{"formula": "RaSrSTe", "sg": "R3m", "case": "+2% uniaxial strain along [0001]", "xc": "DFT (r2SCAN)", "cell length a [Å]": 4.658, "cell parameter along the c axis [Å]": 23.72, "density [g/cm^3]": 5.290, "mean nearest-neighbor separation [Å]": 3.246, "d_min(Sr–first shell) [Å]": 3.167, "maximum first-shell Sr–neighbour separation r_max [Å]": 3.336}
{"formula": "Cd3Hg2S4Te", "sg": "Imm2, no. 44", "case": "(100) biaxial strain, ε = -1.5%", "xc": "DFT (r2SCAN)", "E(ε) − E(0) [meV/atom]": 3.033, "average of the two in-plane principal stresses (tension taken as positive) [GPa]": -1.176}
{"formula": "Pd2Si3", "sg": "P63/mmc, no. 194", "case": "-1.2% uniaxial strain parallel to [0001]", "xc": "rev-vdW-DF2", "cell volume per atom [Å³/atom]": 16.0}
{"formula": "Ba3Sr3S2Se4", "sg": "C2, no. 5", "xc": "hybrid DFT (HSE06)", "cell volume per atom [Å³/atom]": 32.4}